DFT-PBEsol predicts that Co2Al2PbSi (Imma) has a net spin moment of 0.16 μB per atom.